Computed values

Formula	Symmetry	Case	Theory	Remark	Result
ScCoIr2B2	Cccm	-2% biaxial strain in the (010) plane	HSE06 hybrid DFT	doubtful: the differences between the cells may be largely numerical noise or rounding	D(E) averaged from about 0.4 eV below to about 0.4 eV above E$_{F}$ 0.247 states/eV per atom
hexagonal ordered Ga$_{0.5}$Al$_{0.5}$Te	P-6m2	-	DFT-LDA	without LO-TO splitting	ω$_{max}$(Γ) 434 cm-1
trigonal Pt$_{3}$Se$_{10}$SnZr	P3m1	at 6 GPa	rVV10	-	lowest zone-centre optic mode frequency (negative when imaginary) 25.92 cm-1
TiRhAs	F-43m	-	optB88-vdW	-	lowest zone-centre optic mode frequency (negative when imaginary) 214.6 cm-1
tetragonal As$_{2}$BaNi$_{2}$	I4/mmm	-	rSCAN	-	average volume per atom 20.0 Å³ per atom
cubic Li$_{2}$YZr	Fm-3m	-	DFT (PBEsol)	doubtful: two programs disagree under PBEsol	electron-phonon resistivity at 300 K 48.5 μΩ cm
monoclinic Cu$_{3}$IrMg$_{6}$Rh$_{2}$	C2/m	at 6 GPa	DFT (PBEsol)	without LO-TO splitting	ω$_{max}$(Γ) 366 cm-1
Ta2Co	I4/mcm	-1% biaxial strain in the (110) plane	r2SCAN meta-GGA	-	lowest zone-centre optic mode frequency (negative when imaginary) 89.18 cm-1